Simulation summary

crystal; system; method; remark; result
gaseous Au(CNMe); name: (methyl isocyanide)gold; B2GP-PLYP-D3(BJ)//ωB97X-D3(BJ); not checked against measurements; "vertical IP 6.42 eV; adiabatic IE 6.32 eV; EA (adiabatic, anion made up of loosely associated fragments) 1.72 eV; VDE (anion optimizes to a loose complex of fragments) 2.67 eV"
gaseous SiH3Et; name: ethylsilane; r2SCAN-D4//ωB97X-D3(BJ); not checked against measurements; "vertical IP 10.54 eV; adiabatic IE 9.51 eV"
gaseous MnMe(CO); name: carbonyl(methyl)manganese; CCSD(T)//ωB97X-D3(BJ); "not checked against measurements; spin-contaminated; a structure keeps a stray imaginary mode"; "vertical IP 6.82 eV; adiabatic IE 6.30 eV; vertical first electron affinity 0.69 eV; electron affinity E(optimized neutral) − E(optimized anion) 0.74 eV"
gaseous SiMe2Cl2; name: dichlorodimethylsilane; CCSD(T)//ωB97X-D3(BJ); not checked against measurements; "vertical IP 11.03 eV; adiabatic IE 10.31 eV"
gaseous ZrCl2(NEt2); name: dichloro(diethylamido)zirconium; ωB97M-V//ωB97X-D3(BJ); not checked against measurements; "vertical IP 6.84 eV; adiabatic ionization potential with rearrangement of the cation 6.49 eV; vertical first electron affinity 0.70 eV; electron affinity E(optimized neutral) − E(optimized anion) 0.83 eV; anion vertical detachment energy 0.87 eV"
gaseous GeH3(OH); name: hydroxygermane; CCSD(T)//ωB97X-D3(BJ); not checked against measurements; "vertical IP 11.20 eV; adiabatic IE 10.80 eV"
gaseous BF3(py); name: trifluoro(pyridine)boron; ωB97M-V//ωB97X-D3(BJ); not checked against measurements; "vertical IP 10.86 eV; adiabatic ionization energy (AIE) with the cation as a loose complex of fragments 9.99 eV; vertical first electron affinity 0.49 eV; electron affinity E(optimized neutral) − E(optimized anion) 0.94 eV; anion vertical detachment energy 1.20 eV"
gaseous Ir(iPr-amd)(CO)2; name: dicarbonyl(N,N'-diisopropylacetamidinato)iridium; ωB97M-V//ωB97X-D3(BJ); not checked against measurements; "vertical IP 7.41 eV; adiabatic IE 7.13 eV; electron affinity E(optimized neutral) − E(optimized anion) 0.10 eV; anion vertical detachment energy 0.86 eV"
gaseous AlCl3(CO); name: carbonyltrichloroaluminium; B2GP-PLYP-D3(BJ)//ωB97X-D3(BJ); not checked against measurements; "vertical IP 11.30 eV; adiabatic IE 10.80 eV; vertical first electron affinity 0.28 eV; electron affinity E(optimized neutral) − E(optimized anion) 1.58 eV; anion vertical detachment energy 2.68 eV"
gaseous In(NCO)3; name: tris(isocyanato)indium; PBE0-D3(BJ)//ωB97X-D3(BJ); not checked against measurements; "vertical IP 10.70 eV; adiabatic IE 10.39 eV; vertical first electron affinity 1.08 eV; electron affinity E(optimized neutral) − E(optimized anion) 2.79 eV; anion vertical detachment energy 3.86 eV"
gaseous Cu(nacnac)(PH3); name: (N,N'-dimethyl-2,4-pentanediiminato)(phosphine)copper; B2GP-PLYP-D3(BJ)//ωB97X-D3(BJ); "not checked against measurements; spin-contaminated"; "vertical IP 6.59 eV; adiabatic IE 6.48 eV"
gaseous 2-C4F6; name: hexafluoro-2-butyne; ωB97M-V//ωB97X-D3(BJ); -; "vertical IP 12.49 eV; adiabatic IE 12.03 eV; electron affinity E(optimized neutral) − E(optimized anion) 0.91 eV"
gaseous Zr(GeH3)Cl3; name: trichloro(germyl)zirconium; r2SCAN-D4//ωB97X-D3(BJ); not checked against measurements; "vertical IP 9.35 eV; adiabatic IE 8.70 eV; vertical first electron affinity 1.29 eV; electron affinity E(optimized neutral) − E(optimized anion) 1.78 eV; anion vertical detachment energy 2.13 eV"
gaseous RuO2; name: ruthenium dioxide; CCSD(T)//ωB97X-D3(BJ); -; vertical IP 9.96 eV
gaseous Sn(iPr)(NMe2)3; name: tris(dimethylamido)(isopropyl)tin; ωB97M-V//ωB97X-D3(BJ); not checked against measurements; "vertical IP 7.47 eV; adiabatic IE 6.94 eV; electron affinity E(optimized neutral) − E(optimized anion) 0.03 eV; anion vertical detachment energy 1.29 eV"
gaseous In(OAc)3; name: tris(acetato)indium; PBE0-D3(BJ)//ωB97X-D3(BJ); not checked against measurements; "vertical IP 9.98 eV; adiabatic ionization potential with rearrangement of the cation 9.43 eV; electron affinity E(optimized neutral) − E(optimized anion) 0.94 eV; anion vertical detachment energy 2.96 eV"
gaseous TeMe(SiH3); name: methyl(silyl)tellurium; ωB97M-V//ωB97X-D3(BJ); not checked against measurements; "vertical IP 8.16 eV; adiabatic IE 7.98 eV; EA (adiabatic, anion made up of loosely associated fragments) 0.21 eV"
gaseous Ge(SiH3)3; name: tris(silyl)germanium; CCSD(T)//ωB97X-D3(BJ); not checked against measurements; "vertical IP 7.70 eV; adiabatic IE 7.13 eV; vertical first electron affinity 1.70 eV; electron affinity E(optimized neutral) − E(optimized anion) 2.53 eV; anion vertical detachment energy 3.47 eV"
gaseous BFBr; name: bromofluoroboron; ωB97M-V//ωB97X-D3(BJ); not checked against measurements; "vertical IP 9.08 eV; vertical first electron affinity 0.94 eV; electron affinity E(optimized neutral) − E(optimized anion) 1.75 eV; anion vertical detachment energy 3.09 eV"
gaseous IrF(CO)3; name: tricarbonylfluoroiridium; r2SCAN-D4//ωB97X-D3(BJ); not checked against measurements; "vertical IP 9.32 eV; adiabatic IE 9.22 eV; vertical first electron affinity 1.40 eV; electron affinity E(optimized neutral) − E(optimized anion) 1.69 eV; anion vertical detachment energy 1.74 eV"
gaseous WOCl2; name: dichlorooxotungsten; ωB97M-V//ωB97X-D3(BJ); "not checked against measurements; a ground state's spin is unsure"; "vertical IP 9.09 eV; adiabatic IE 8.79 eV; vertical first electron affinity 1.96 eV; electron affinity E(optimized neutral) − E(optimized anion) 2.02 eV"
gaseous AlMe; name: methylaluminium; B2GP-PLYP-D3(BJ)//ωB97X-D3(BJ); -; "vertical IP 7.71 eV; adiabatic IE 7.67 eV"
gaseous disilazane; -; ωB97M-V//ωB97X-D3(BJ); -; "vertical IP 9.76 eV; adiabatic IE 9.25 eV"
gaseous CH2ClCH2Cl; name: 1,2-dichloroethane; r2SCAN-D4//ωB97X-D3(BJ); this method's mean absolute error is over its lab check's limit; vertical IP 10.53 eV